Q: What does DFT-PBEsol give for a (100) slab of Mo₅W₂ [No. 12] (14.0 Å thick film)?
A: The vacuum work function is 4.21 eV.

Q: What does DFT-PBE give for a (112̄0) slab of MoN [No. 194] (4.2 Å thick film)?
A: The vacuum work function is 3.88 eV.
In the lab, MoN (phase not stated) shows a work function of 5.33 eV (capacitor top electrode material).

Q: What does rev-vdW-DF2 give for a (110) slab of HfN₃Zr₂ [No. 139] (6.9 Å thick film)?
A: The vacuum work function is 2.59 eV.

Task: estimate the RPBE result for a (001) slab of Ag₂HgSr [No. 63] (15.1 Å thick film).
Answer: vacuum work function 3.02 eV